Q: What does r2SCAN+rVV10 give for polar orthorhombic HfO2 (space group Pca2_1) with 6.25% of the cations replaced by Ba and 6.25% by W (cell relaxed to zero stress, single Hf28Ba2W2O64 SQS, all units switched together via the tetragonal structure)?
A: The mean travel of the anions relative to the cations is 0.546 Å and the effective charge of an anion over its travel is -1.95 e.

Task: estimate the r2SCAN with HSE06 band edges result for Er on Ge's site in rutile GeO2 in P42/mnm (remark: a further charge may be stable; this method missed its lab check).
Answer: highest stable charge 0.00 e and lowest stable charge -1 e

Task: estimate the HISS result for a N dopant on an O site in rhombohedral lanthanum aluminate in R-3c, no. 167 (N↑ − N↓ equivalent to 1 μB at q = +4 and 0 μB at q = +3) (remark: it has rearranged away from the named sites; this method missed its lab check).
Answer: transition level above valence band (+4/+3) 0.96 eV and transition level below conduction band (+4/+3) 5.20 eV

Q: What does PBEsol on rescaled r2SCAN geometries give for a free-standing 1.13 nm thick (11-20) film of MoP in P-6m2 (7 atomic layers, with 5.6 O atoms/nm² adsorbed in an ordered layer on the top face) (remark: functionals differ widely on its moments)?
A: The largest atomic magnetic moment is 0.00 μB.

Q: What does r2SCAN ΔSCF on r2SCAN+rVV10 geometries give for a surface Ru atom (bonded to 9 Ru, and to Mo of the adsorbate; 1.1 Å below the adsorbate-free surface's top heavy atom) beside intact adsorbed Mo(C6H6)2 on Ru(0001) with one hcp-bound O atom per four top-layer Ru atoms (2×2 periodicity) (θ = 0.99 nm⁻²) (remark: its lab check passed, but had no case like this; partly dissociated, with a bond stretched by over 18%; at best metastable, as a reacted form is lower; a bond of the surface opens)?
A: The core-level Ru 3d5/2 binding energy (from the Fermi level, calibrated to one measured line) is 280.01 eV, the core-level Ru 3d5/2 binding-energy shift (relative to the substrate's own line) is 0.01 eV, the initial-state part of the Ru 3d5/2 shift (relative to the substrate's own line) is -0.12 eV and the final-state (screening) part of the Ru 3d5/2 shift (relative to the substrate's own line) is 0.13 eV.

Q: What does HSE06-D3(BJ)//r2SCAN+rVV10 give for the reaction In-O-H* + SiMe3(NMe2) → In-O-SiMe3* + HNMe2 (next cycle's ligand exchange; following O-H* + InMe3 → O-InMe2* + CH4 and then O-InMe2* + H2O → O-InMe(OH)* + CH4 and then O-InMe(OH)* + H2O → O-In(OH)2* + CH4; the grafted In is bonded to one O and one OH of the surface) on hydroxylated α-cristobalite SiO2(101) (single silanols, 4.9 OH/nm²) (simulation box cross-sectional area: 1.63 nm2) (remark: r2SCAN+rVV10 missed its lab check on barriers; a higher saddle may lie on the way; a lower path may exist; the saddle covers only a later part of the step; the saddle covers only part of the step; the starting surface has a lower form)?
A: The reverse barrier (from the adsorbed products) is 1.51 eV.

Q: What does HSE06-D3(BJ)//r2SCAN+rVV10 give for the etch step (*Si)GeH3 + *Ge-H → *Si + *Ge + GeH4(g) (GeH4 leaving, with a neighbour's H; once the site has reacted with 2 H2) on Si0.5Ge0.5(100)-(2×1), with one H on each dimer atom (at the Ge that starts bonded to H at 1.53, H at 1.53, H at 1.54 and Si at 2.40 Å, whose 2.40 Å bond breaks, 1.22 nm² cell) (remark: r2SCAN+rVV10 missed its lab check on desorption; may include the relief of strain in an etched pit; one random arrangement of the alloy)?
A: The reaction energy (to the separated products) is 1.65 eV and the desorption energy of the gaseous product is 0.39 eV.

Task: estimate the r2SCAN meta-GGA result for an O atom (bonded to 3 Ga; 2.94 Å from the defect) at interstitial H (charge -1; as a hydroxyl; nearest metals Ga at 2.4 Å, Ga at 2.5 Å, Ga at 2.7 Å, Ga at 2.9 Å and Ga at 3.2 Å) in amorphous Ga2O3 (remark: not checked against measurements; a learned potential made the glass; metals trap two of the electrons; includes a lasting rearrangement of the glass; without the cell's charged background, about 0.2 eV higher per unit of positive charge; with the core hole its sign may differ).
Answer: initial-state O 1s binding-energy shift (relative to its element's mean in the defect-free film) 0.06 eV and initial-state O 1s binding-energy shift (relative to the same atom without the defect) -0.13 eV